At the a mean-field microkinetic model on RPBE//rev-vdW-DF2 (worse than guessing on published processes) level, thermal ALD of Ru on Ru(0001) from Ru(cod)(CO)3, then HI, then H2 (doses: 10 Pa for 2 s then 100 Pa for 10 s then 100 Pa for 10 s, with 5 s purges, cod: 1,5-cyclooctadiene) (remark: this model missed its lab check; the model has no sink for the precursor's carbon, so any that stays limits growth; no growth of Ru; that may be false, as this functional puts deposition too far uphill) shows a net Ru growth per cycle (100 °C) of 0.00 atoms/nm².